## thallium bismuth ditelluride [#166]
r²SCAN+rVV10 results
net magnetic moment: 0.00 μB/atom

## Li₃DyPd₈Sn₄ [#221]
r2SCAN meta-GGA results
volume: 16.6 Å³/atom

## Zr₇Pt₁₀ [#64]
r2SCAN meta-GGA results
volume: 18.1 Å³/atom

## BiGaSe₃ [#40]
r²SCAN+D4 results
formation energy: -0.54 eV/atom

## Ca₇GeRu₁₆O₄₈(021) surface [#8]
DFT (PBEsol) results
remark: may be polar
surface energy: 0.76 J/m2

## ScMgMo [P4/nmm]
DFT-LDA results
volume: 19.2 Å³/atom

## K₂Ti₈O₁₇(201̄) surface [#12]
r²SCAN+U results
surface energy: 0.64 J/m2

## orthorhombic perovskite strontium molybdenum trioxide [#74]
r2SCAN meta-GGA results
volume: 12.6 Å³/atom

## orthorhombic TaNi₃(001) surface, without spin polarization
r2SCAN meta-GGA results
surface energy: 2.43 J/m2

## Sc₃Mg₄Al [#71]
DFT (PBEsol) results
formation energy: -0.13 eV/atom

## Tl₂TeO₂F₄(001) surface [#12]
HSE06, as a correction to r²SCAN+rVV10 results
remark: the crystal distorts in a learned potential
ionisation energy by HSE06: 7.14 eV
electron affinity by HSE06: 3.08 eV

## Sc3Fe4Ge4 [Immm]
r2SCAN meta-GGA results
net magnetic moment: 0.00 μB/atom

## Zr₃Mn₄Si₄ [#71]
r2SCAN meta-GGA results
largest atomic moment: 2.99 μB
magnetisation: 0.00 T
size of the spin polarisation at Fermi level: 0.00 %
lead of parallel spins over the best other order: -69 meV per magnetic atom

## Co2CuGe2 [Pmma], (211) surface
r2SCAN meta-GGA results
surface energy: 1.58 J/m2

## AgBSe₂ [#122]
r²SCAN+rVV10 results
net magnetic moment: 0.00 μB/atom

## Sc₂₃Al₄₀SbO₉₆ [#21]
r2SCAN meta-GGA results
volume: 10.0 Å³/atom